DFT results

- orthorhombic PdRu6V5 in Immm: r2SCAN average atomic basin volume of vanadium from Bader analysis 9.2 Å³, average atomic basin volume of ruthenium from Bader analysis 16.9 Å³, average atomic basin volume of palladium from Bader analysis 15.4 Å³
- Fe4Ni3 in P6/mmm: r2SCAN average atomic basin volume of iron from Bader analysis 11.7 Å³, average atomic basin volume of nickel from Bader analysis 11.4 Å³